Pd4Te(001) slab (P-421c, #114), thickness t = 11.5 Å by HSE06 => vacuum work function 4.8 eV